Calculated properties

adsorbed Cl atom on suspended monolayer SnSe with the puckered, black-phosphorus-like structure / rev-vdW-DF2 (remark: a carrier spreads over the cell; its spin or shape changed in this method; not checked against measurements) / binding energy of the free neutral atom to the sheet (positive if bound) 2.53 eV
adsorbed Cl atom on suspended monolayer GeS with the puckered, black-phosphorus-like structure / rev-vdW-DF2 (remark: not checked against measurements) / binding energy of the free neutral atom to the sheet (positive if bound) 2.15 eV
an adatom of Ti on free-standing monolayer InSe / r2SCAN+rVV10 (remark: not checked against measurements) / binding energy of the free neutral atom to the sheet (positive if bound) 3.03 eV
Mn atom at an interstitial site inside a suspended 2H-WS₂ monolayer / HSE06 (remark: the same atoms are lower as another defect; not checked against measurements) / binding energy of the free neutral atom to the sheet (positive if bound) -4.46 eV
Au adatom on a freestanding 1T-phase SnSe₂ monolayer / r2SCAN+rVV10 (remark: not checked against measurements) / binding energy of the free neutral atom to the sheet (positive if bound) 2.59 eV
Se interstitial embedded within the layer of free-standing monolayer GaSe / HSE06 (remark: not checked against measurements) / binding energy of the free neutral atom to the sheet (positive if bound) 1.76 eV
Pt/arsenene (adatom on a free-standing β-phase monolayer) / HSE06 (remark: the same atoms are lower as another defect; depends on the cell's size; not checked against measurements) / binding energy of the free neutral atom to the sheet (positive if bound) 3.33 eV
Pt adsorbed on free-standing single-layer 2H-MoTe₂ / rev-vdW-DF2 (remark: the same atoms are lower as another defect; not checked against measurements) / binding energy of the free neutral atom to the sheet (positive if bound) 3.54 eV
N adsorbed on free-standing single-layer 2H-MoSe₂ / HSE06 (remark: the same atoms are lower as another defect; not checked against measurements) / binding energy of the free neutral atom to the sheet (positive if bound) 0.15 eV
single-atom Ti adsorbate on the Se face of unsupported Janus 2H WSSe monolayer / HSE06 (remark: the same atoms are lower as another defect; not checked against measurements) / binding energy of the free neutral atom to the sheet (positive if bound) 0.91 eV
an adatom of O on free-standing monolayer phosphorene / r2SCAN+rVV10 (remark: not checked against measurements) / binding energy of the free neutral atom to the sheet (positive if bound) 5.06 eV
Cr adsorbed on free-standing single-layer 2H-MoS₂ / HSE06 (remark: not checked against measurements) / binding energy of the free neutral atom to the sheet (positive if bound) 0.79 eV
O adatom defect in free-standing monolayer MoSi₂N₄ / HSE06 (remark: not checked against measurements) / binding energy of the free neutral atom to the sheet (positive if bound) 1.22 eV
Cu adsorbed on free-standing single-layer h-BN / rev-vdW-DF2 (remark: not checked against measurements) / binding energy of the free neutral atom to the sheet (positive if bound) 0.37 eV
an adatom of N on free-standing monolayer 1T-SnS2 / r2SCAN+rVV10 (remark: the same atoms are lower as another defect; not checked against measurements) / binding energy of the free neutral atom to the sheet (positive if bound) 2.11 eV
intralayer W interstitial in freestanding monolayer 2H-WSe₂ under 4% biaxial tensile strain / rev-vdW-DF2 (remark: not checked against measurements) / binding energy of the free neutral atom to the sheet (positive if bound) 5.43 eV
Cu adatom on a freestanding 1T-phase PtSe₂ monolayer / r2SCAN+rVV10 (remark: not checked against measurements) / binding energy of the free neutral atom to the sheet (positive if bound) 2.23 eV
Ti adatom defect in free-standing monolayer GaS / r2SCAN+rVV10 (remark: not checked against measurements) / binding energy of the free neutral atom to the sheet (positive if bound) 2.70 eV
O adatom defect in free-standing monolayer WSi₂N₄ / rev-vdW-DF2 (remark: not checked against measurements) / binding energy of the free neutral atom to the sheet (positive if bound) 2.81 eV
S adatom defect in free-standing monolayer TiS₃ / rev-vdW-DF2 (remark: depends on the cell's size; not checked against measurements) / binding energy of the free neutral atom to the sheet (positive if bound) 2.10 eV
single-atom F adsorbate on the Se face of unsupported Janus 2H MoSSe monolayer / r2SCAN+rVV10 (remark: not checked against measurements) / binding energy of the free neutral atom to the sheet (positive if bound) 1.54 eV
Al adatom on a freestanding 1T-phase HfS₂ monolayer / r2SCAN+rVV10 (remark: depends on the cell's size; not checked against measurements) / binding energy of the free neutral atom to the sheet (positive if bound) 2.38 eV
adatom of Bi on free-standing pentagonal monolayer PdSe₂ / r2SCAN+rVV10 (remark: not checked against measurements) / binding energy of the free neutral atom to the sheet (positive if bound) 1.64 eV